Y2Au3Si (space group Pmm2), +1.5% biaxial strain in the (100) plane | HSE | electronic DOS in a window of about ±0.2 eV centered on the Fermi energy 0.318 states/eV per atom
Cu2BaO3 (space group Cmmm, No. 65), ε_biax = -1% in the (001) plane | GGA-PBEsol | electronic DOS in a window of about ±0.2 eV centered on the Fermi energy 0.298 states/eV per atom | E_strained − E_unstrained 3.463 meV per atom | half-trace of the in-plane stress tensor (compression negative) -3.394 GPa
SbInPAs (space group R3m) | r²SCAN (remark: doubtful: the cells may differ in a second way, such as a distortion that only some of them made, so their differences needn't come from the stated change) | electronic DOS in a window of about ±0.2 eV centered on the Fermi energy 0.129 states/eV per atom
Pd4Mo (space group I4/m, No. 87), +3% equibiaxial strain in (001), other strain components zero | WC | electronic DOS in a window of about ±0.2 eV centered on the Fermi energy 0.874 states/eV per atom